Compound; Space group; System; Method; Remark; Result
dinickel silicide (Ni₂Si); Pnma; 0.2 at.% Si-rich; RPBE + dilute-defect thermodynamics; the same calculation in r2SCAN missed its lab check on diffusion in compounds; "total effective barrier to diffusion via V_Ni in the a direction at 300 °C, formation and migration included 1.20 eV; effective activation energy for diffusion along a via the Si antisite-vacancy pair at 300 °C (formation + migration) 0.94 eV; effective diffusion activation energy Ea at 300 °C, Ni self-interstitial mechanism, a direction, sum of formation and migration energies 4.05 eV; effective diffusion activation energy Ea at 300 °C, Si self-interstitial mechanism, a direction, sum of formation and migration energies 3.08 eV"
nickel disilicide (NiSi₂); Fm3̄m; 0.2 at.% Si-rich; r2SCAN + dilute-defect thermodynamics; "this method missed its lab check on diffusion in compounds; which defect holds an off-stoichiometry is unsure"; "Ea,eff(V_Ni, 300 °C), formation plus migration 2.28 eV; Ea,eff(V_Si, 300 °C), formation plus migration 2.30 eV; Arrhenius activation energy of Ni antisite-vacancy pair diffusion at 300 °C, including defect formation and migration 4.85 eV; effective diffusion activation energy at 300 °C, divacancy mechanism, including formation and migration terms 2.62 eV; Arrhenius activation energy of diffusion by Ni interstitials at 300 °C, including defect formation and migration 5.14 eV; Arrhenius activation energy of diffusion by Si interstitials at 300 °C, including defect formation and migration 4.36 eV"